Crystal, Space group, System, Method, Remark, Result
V2Pt, Fmmm, -, DFT (r2SCAN), -, density of states within about 0.2 eV of the Fermi energy 1.133 states/eV per atom; mean Fermi velocity ⟨vF⟩ 2.989 10⁵ m/s
FeTaTe3, P21/m, "sheet, 2 layers", r²SCAN+D3(BJ), -, density of states within about 0.2 eV of the Fermi energy 0.375 states/eV per atom; largest atomic spin magnetic moment 2.568 μ_B
orthorhombic Ag2Al4Cu(110) surface, Imm2, film thickness 11.3 Å, DFT (r2SCAN), -, density of states within about 0.2 eV of the Fermi energy 0.300 states/eV per atom
HfTi2Al2, P4/mbm, "(100) surface, 3.7 Å film", r²SCAN+SOC, -, density of states within about 0.2 eV of the Fermi energy 1.238 states/eV per atom
cubic CuLaNiY, F-43m, -, DFT (LDA), -, density of states within about 0.2 eV of the Fermi energy 0.804 states/eV per atom; mean Fermi velocity ⟨vF⟩ 3.790 10⁵ m/s
tetragonal MoTi4(101) surface, I4/m, film thickness 8.7 Å, r²SCAN+D3(BJ)-ATM, -, density of states within about 0.2 eV of the Fermi energy 1.245 states/eV per atom
AuCu3-type TbTl3(111) surface, -, film thickness 5.4 Å, DFT (PBEsol), "not the ground state; doubtful: the average over energy may be far from the value at the Fermi level itself, and can even change the other way", density of states within about 0.2 eV of the Fermi energy 2.372 states/eV per atom
orthorhombic In2Sn5(100) surface, Immm, film thickness 8.4 Å, DFT (r2SCAN), -, density of states within about 0.2 eV of the Fermi energy 0.430 states/eV per atom